Computed values

## cubic BN, antisite nitrogen on the boron sublattice (NB), charge -1, spin 1/2, about Cs symmetry, nucleus: B with 4 N at 1.51 to 1.59 Å, 1.51 Å from the atom with the most spin
PBEsol on HSE06 geometries results
a_iso(¹¹B): -3.03 MHz
A_dip(¹¹B) (A∥ = A_iso + 2A_dip): 2.08 MHz
nuclear quadrupole coupling constant of ¹¹B: -0.78 MHz
Voronoi spin population of the atom: -0.002 electrons